Computed values

Compound; Symmetry; System; Method; Remark; Result
Sr2ScGaO5; #46; Eu dopant on a Sr site (Eu_Sr); r2SCAN with HSE06 band edges; -; "unpaired electron number in the q = +1 state 6; unpaired electron number in the q = 0 state 7"
Y2Mo3O12; #113; O vacancy (V_O), 8f site at (0.04, 0.81, 0.1); r2SCAN with HSE06 band edges; further charges may be stable; "unpaired electron number in the q = +2 state 0.00; unpaired electron number in the q = +1 state 1; unpaired electron number in the q = 0 state 0.00"
KCu2NbSe4; Ama2; F on Se's site, site 4b at 0.25 0.29 0.49; r2SCAN+rVV10 with HSE06 band edges; -; "unpaired electron number in the q = +1 state 0.00; unpaired electron number in the q = 0 state 1; unpaired electron number in the q = -1 state 0.00"
ZnTaO3F; P-1; O on F's site; r2SCAN with HSE06 band edges; further charges may be stable; "unpaired electron number in the q = 0 state 1; unpaired electron number in the q = -1 state 0.00"